DFT results

In the lab, unstrained AlAs (zincblende, F-43m) shows a bulk modulus of 77 GPa. When SC16 aluminum arsenide (using the GaAs cell parameters) is calculated with GFN1-xTB (tight binding), the compression modulus is 32 GPa.
When tetragonal Fe2Pd9Cu in P4/mmm, No. 123 is calculated with EAM (force field), the compression modulus is 191 GPa.
When tetragonal Co2Ag2Cu3 in I4mm, No. 107 is calculated with EAM (force field), the compression modulus is 128 GPa.
When Ti3In2 in R-3m is calculated with PET-OMat-S (machine-learned potential), the compression modulus is 95 GPa.
When Pd2PtAuZn in Cmcm is calculated with PET-OMat-S (machine-learned potential), the compression modulus is 160 GPa.
When monoclinic Zr2CoPtSi2 in C2/m, No. 12 is calculated with r²SCAN, the compression modulus is 192 GPa.
When MnVO4 in Cmmm is calculated with PET-OMat-S (machine-learned potential), the compression modulus is 203 GPa.
When tetragonal Ag2CdSiSe4 in I-42m, No. 121 is calculated with r²SCAN, the compression modulus is 55 GPa.
When cubic ZrPdAuIn in F-43m, No. 216 is calculated with optB88-vdW, the compression modulus is 138 GPa.
We ran PET-OMat-S (machine-learned potential) on PdAu5Ni4 in Cmmm and found that its compression modulus is 158 GPa.
We ran GGA-PBEsol on cubic Y4Ir7Si6 in Im-3m, No. 229 and found that its compression modulus is 181 GPa.
When orthorhombic Ta2Nb2Ru5 in Immm, No. 71 is calculated with GGA-PBEsol, the compression modulus is 260 GPa.
When ZnSc2GeO6 in P-3m1 is calculated with SevenNet-l3i5+D3(BJ) (machine-learned potential), the compression modulus is 90 GPa.
We ran GGA-PBEsol on rhombohedral Pb4MgS2Se3 in R-3m, No. 166 and found that its compression modulus is 58 GPa.
We ran rev-vdW-DF2 on orthorhombic ZrNAt in Pmmn, No. 59 and found that its compression modulus is 39 GPa.
When trigonal Ti6CO2 in P-31m, No. 162 is calculated with GGA-PBEsol, the compression modulus is 200 GPa.
We ran PET-OMat-S (machine-learned potential) on tetragonal ScPd6Te in P4/mmm, No. 123 and found that its compression modulus is 134 GPa.
We ran SevenNet-l3i5 (machine-learned potential) on Cs2SrF4 in I4/mmm and found that its compression modulus is 27 GPa.
We ran MACE-MPA-0 (machine-learned potential) on tetragonal CoPtNi3Al3 in P4mm, No. 99 and found that its compression modulus is 181 GPa.
When rhombohedral cadmium metagermanate in R-3c, No. 167 is calculated with MACE-MPA-0 (machine-learned potential), the compression modulus is 177 GPa.
When monoclinic KRb5Cu2Br4 in C2/m, No. 12 is calculated with PET-MAD-S 1.6 (machine-learned potential), the compression modulus is 11 GPa.
We ran PET-OMAD-S (machine-learned potential) on SrMoPO2 in P4/mmm and found that its compression modulus is 148 GPa.
We ran EAM (force field) on tetragonal CoNiCu6 in P4/mmm, No. 123 and found that its compression modulus is 131 GPa.
We ran HSE on orthorhombic Rh5Cu3 in Cmmm, No. 65 and found that its compression modulus is 214 GPa.
We ran MACE-MPA-0 (machine-learned potential) on Pd2Au3In2 in C2/m and found that its compression modulus is 105 GPa.
When orthorhombic MgHfPd2 in Cmmm, No. 65 is calculated with PET-MAD-S 1.6 (machine-learned potential), the compression modulus is 102 GPa.
We ran SevenNet-0 (machine-learned potential) on monoclinic Mg2ZrVN4 in P2/m, No. 10 and found that its compression modulus is 205 GPa.
We ran PET-OMat-S (machine-learned potential) on rhombohedral CaMnCl6 in R-3, No. 148 and found that its compression modulus is 18 GPa.
When trigonal SiSb4Se7 in P-3m1, No. 164 (using the SiBi4Se7 cell parameters) is calculated with rVV10, the compression modulus is 27 GPa.
We ran SevenNet-l3i5 (machine-learned potential) on tetragonal La2Ga2In2O in I4/mmm, No. 139 and found that its compression modulus is 45 GPa.
We ran rVV10 on monoclinic C4H4I2ZnN2 in C2/c, No. 15 and found that its compression modulus is 18 GPa.
We ran r²SCAN on tetragonal Fe2CoPt2Ni in P4mm, No. 99 and found that its compression modulus is 209 GPa.